First-principles data

TiNi4 (I4/m) was studied in MACE-MPA-0 (machine-learned potential), where its lowest optical phonon at the zone centre (negative if imaginary) equals 149.6 cm⁻¹.
base-centered orthorhombic (BCO) NiTi (biaxially strained by -0.5% in the (001) plane) was studied in MACE-MPA-0 (machine-learned potential), where its lowest optical phonon at the zone centre (negative if imaginary) equals 136.8 cm⁻¹.
tetragonal Rh5Au (P4/mmm) was studied in HSE06, where its lowest optical phonon at the zone centre (negative if imaginary) equals 73.86 cm⁻¹.
Within r2SCAN, trigonal In2GaAlAs4 (P3m1) is found to have a lowest optical phonon at the zone centre (negative if imaginary) of 37.94 cm⁻¹, a mean lattice thermal conductivity at 300 K of 16.93 W/(m K), a lattice thermal conductivity across the c axis at 300 K of 19.48 W/(m K), a lattice thermal conductivity along the c axis at 300 K of 11.82 W/(m K) and a mean lattice thermal conductivity at 300 K with a single isotope of each element of 17.03 W/(m K).
rhombohedral Ba2CoGa (R3m) (in the unit cell of Ba2PtGa) was studied in r2SCAN, where its lowest optical phonon at the zone centre (negative if imaginary) equals 38.13 cm⁻¹.
Within r2SCAN, MnCo2Ge (Fm-3m) (at 5 GPa) is found to have a lowest optical phonon at the zone centre (negative if imaginary) of 233.1 cm⁻¹.
Ga3Al2As5 (I-4m2) was studied in PBEsol, where its lowest optical phonon at the zone centre (negative if imaginary) equals 59.08 cm⁻¹, its mean lattice thermal conductivity at 300 K equals 28.90 W/(m K), its lattice thermal conductivity across the c axis at 300 K equals 32.68 W/(m K) and its mean lattice thermal conductivity at 300 K with a single isotope of each element equals 29.27 W/(m K).
tetragonal K2Rb2SSe (P4mm) was studied in PET-OMat-S (machine-learned potential), where its lowest optical phonon at the zone centre (negative if imaginary) equals -36.04 cm⁻¹.
Within PBEsol, monoclinic Cs4Cu4Te3Se (Cm) (under uniaxial strain of -3% in the [100] direction) is found to have a lowest optical phonon at the zone centre (negative if imaginary) of 14.92 cm⁻¹, a mean electronic relative permittivity of 4.869 and a long-wavelength refractive index (mean over directions) of 2.207.
Within r2SCAN, monoclinic Rb2HfBr4I2 (C2/m) is found to have a lowest optical phonon at the zone centre (negative if imaginary) of 16.42 cm⁻¹, a mean electronic relative permittivity of 3.311 and a long-wavelength refractive index (mean over directions) of 1.820.
Within r2SCAN, tetragonal Hf4AgCu (P4/mmm) is found to have a lowest optical phonon at the zone centre (negative if imaginary) of 54.70 cm⁻¹.
rhombohedral KGaC2O6 (R-3) was studied in r2SCAN, where its lowest optical phonon at the zone centre (negative if imaginary) equals 119.7 cm⁻¹, its mean electronic relative permittivity equals 2.627, its long-wavelength refractive index (mean over directions) equals 1.621 and its birefringence (extraordinary less ordinary index) equals -0.214.
monoclinic Ge6S2Te3Se (Cm) was studied in PBEsol, where its lowest optical phonon at the zone centre (negative if imaginary) equals 46.77 cm⁻¹.
perovskite Ti3AlC (biaxially strained by +2.4% in the (001) plane) was studied in PET-MAD-S 1.6 (machine-learned potential), where its lowest optical phonon at the zone centre (negative if imaginary) equals 224.6 cm⁻¹.
tetragonal Sc4Zr2Cr2ON (I4/mmm) was studied in r2SCAN (remark: doubtful), where its lowest optical phonon at the zone centre (negative if imaginary) equals -80.95 cm⁻¹.
Within PBEsol, hexagonal WSi2 (P6222) is found to have a lowest optical phonon at the zone centre (negative if imaginary) of 155.0 cm⁻¹.